First-principles data

product complex of the gas-phase abstraction Cu(Me-amd) + O → Cu(CH3NC(CH2)NCH3) + OH, triplet; Me-amd: N,N'-dimethylacetamidinate / ωB97X-D3(BJ) / C-H distance (bond that the reaction breaks): 6.02 Å / C-H Mayer bond order (bond that the reaction breaks): 0.00 / O-H distance (bond that the reaction forms): 0.96 Å / O-H Mayer bond order (bond that the reaction forms): 0.96
product complex of the gas-phase abstraction Ni(tmeda)Cl2 + F → Ni(CH3N(CH2)CH2CH2N(CH3)CH3)Cl2 + HF, doublet; tmeda: tetramethylethylenediamine / ωB97X-D3(BJ) (remark: spin-contaminated) / C-H distance (bond that the reaction breaks): 3.11 Å / C-H Mayer bond order (bond that the reaction breaks): 0.00 / F-H distance (bond that the reaction forms): 0.96 Å / F-H Mayer bond order (bond that the reaction forms): 0.85
transition state of the gas-phase abstraction Rh(EtCp)(CO)2 + NH2 → Rh(cyclo[C(CHCH3)CHCHCHCH])(CO)2 + NH3, S = 1/2 pathway / ωB97X-D3(BJ) / C-H distance (breaking bond): 1.26 Å / C-H Mayer bond order (breaking bond): 0.59 / N-H distance (forming bond): 1.35 Å / N-H Mayer bond order (forming bond): 0.47
reactant complex of the gas-phase abstraction Mo((CH3)3CN)2(N(CH3)2)2 + CH3 → Mo(CH3C(CH2)(CH3)N)((CH3)3CN)(N(CH3)2)2 + CH4, spin-1/2 state / ωB97X-D3(BJ) / C-H distance (bond that the reaction breaks): 1.10 Å / C-H Mayer bond order (bond that the reaction breaks): 0.95 / C-H distance (bond that the reaction forms): 2.81 Å / C-H Mayer bond order (bond that the reaction forms): 0.02
product complex of the gas-phase abstraction Ru(C2H5)Cp(CO)2 + O → Ru(CH3CH)Cp(CO)2 + OH, triplet multiplicity / ωB97X-D3(BJ) / C-H distance (bond that the reaction breaks): 1.94 Å / C-H Mayer bond order (bond that the reaction breaks): 0.14 / O-H distance (bond that the reaction forms): 1.00 Å / O-H Mayer bond order (bond that the reaction forms): 0.89
reactant complex of the gas-phase abstraction Rh(EtCp)(chd) + H → Rh(cyclo[CH2CHCHCHCHCH])(EtCp) + H2, doublet; chd: 1,3-cyclohexadiene / ωB97X-D3(BJ) / C-H distance (bond that the reaction breaks): 1.10 Å / C-H Mayer bond order (bond that the reaction breaks): 0.92 / H-H distance (bond that the reaction forms): 2.21 Å / H-H Mayer bond order (bond that the reaction forms): 0.00
the transition state of the gas-phase abstraction Pt(MeCp)(CH3)3 + CF3 → Pt(cyclo[C(CH2)CHCHCHCH])(CH3)3 + CHF3, doublet path / ωB97X-D3(BJ) / C-H distance (breaking bond): 1.28 Å / C-H Mayer bond order (breaking bond): 0.64 / C-H distance (forming bond): 1.43 Å / C-H Mayer bond order (forming bond): 0.41
the reactant complex of the gas-phase abstraction Mo((CH3)3CN)2Cl2 + OH → Mo(CH3C(CH2)(CH3)N)((CH3)3CN)Cl2 + H2O, doublet / ωB97X-D3(BJ) / C-H distance (bond that the reaction breaks): 1.10 Å / C-H Mayer bond order (bond that the reaction breaks): 0.96 / O-H distance (bond that the reaction forms): 3.31 Å / O-H Mayer bond order (bond that the reaction forms): 0.00
the gas-phase abstraction Ta(N(CH3)2)5 + H → Ta(CH3NCH2)(N(CH3)2)4 + H2 / ωB97X-D3(BJ) / C-H distance (reacting bond in the first reactant): 1.11 Å / C-H Mayer bond order (reacting bond in the first reactant): 0.95 / Hirshfeld charge on the Ta in the first reactant: 0.73 e / Hirshfeld charge on the C at the reaction site in the first reactant: -0.07 e
vapor-phase abstraction reaction of Al(C$_{2}$H$_{5}$)$_{3}$ with oxygen atoms producing Al(CH$_{3}$CH)(C$_{2}$H$_{5}$)$_{2}$ and OH / ωB97X-D3(BJ) / C-H distance (reacting bond in the first reactant): 1.11 Å / C-H Mayer bond order (reacting bond in the first reactant): 0.90 / Hirshfeld charge on the Al in the first reactant: 0.57 e / Hirshfeld charge on the C at the reaction site in the first reactant: -0.26 e
the transition state of the gas-phase abstraction Nb(CH3)3Cl2 + O → Nb(CH2)(CH3)2Cl2 + OH, triplet path / ωB97X-D3(BJ) / C-H distance (breaking bond): 1.27 Å / C-H Mayer bond order (breaking bond): 0.56 / O-H distance (forming bond): 1.27 Å / O-H Mayer bond order (forming bond): 0.43
reactant complex of the gas-phase abstraction Al(CH3CH(CH3)O)(CH3)2 + NH2 → Al(CH3CH(CH2)O)(CH3)2 + NH3, spin-1/2 state / ωB97X-D3(BJ) / C-H distance (bond that the reaction breaks): 1.10 Å / C-H Mayer bond order (bond that the reaction breaks): 0.96 / N-H distance (bond that the reaction forms): 3.09 Å / N-H Mayer bond order (bond that the reaction forms): 0.00